First-principles data

θ-CuGa2 in P4/mmm, (101) surface by r2SCAN meta-GGA -> r2SCAN-calculated hydrogen adsorption energy ΔE_H 0.189 eV, CO adsorption energy using the regularized-restored SCAN (r²SCAN) functional -0.46 eV, r²SCAN adsorption energy difference ΔE_H − ΔE_CO 0.65 eV
monoclinic Pd5Se2 in C2/c by r2SCAN meta-GGA -> r2SCAN-calculated hydrogen adsorption energy ΔE_H -0.39 eV